Calculated properties

r2SCAN+rVV10 gives the reaction O-H* + SiF4 → O-SiF3* + HF (first ligand exchange) on α-cristobalite SiO2(101) with 4.9 single silanols per nm² (1.63 nm² cell) a highest occupied level of the slab relative to the vacuum level after the reaction and removal of any gaseous product of -8.15 eV, a vacuum-referenced LUMO level of the slab after the step and desorption of any gaseous product of -1.64 eV and a Δμ_z per cell (z outward, surface after the step minus surface before, any gaseous product removed) of -0.01 e Å.
r2SCAN+rVV10 predicts that the etch step (*Ge)3Ge• + BCl3(g) → (*Ge)3GeCl + BCl2(g) (the dangling bond taking Cl from BCl3) on (111)-oriented germanium in which every top surface atom carries one H atom (A_cell = 1.25 nm²) (remark: its k-points omit Γ, so the gap may be too wide) has a HOMO level of the slab before the etch step (E_vac = 0) of -4.71 eV, a vacuum-aligned LUMO level of the starting slab of -4.17 eV, a highest occupied energy level of the slab relative to vacuum after the reaction step and removal of any gaseous product of -4.99 eV and an E_LUMO − E_vac of the slab (after the step, any gaseous product desorbed) of -3.50 eV.